DFT results

Calculations on the (001) surface of In (Im-3m) (7.4 Å film) with DFT (PBEsol) (remark: doubtful) yield a WF of 4.11 eV. In experiments on In (phase not stated), the work function is 4.12 eV (polycrystal or average over low-index faces).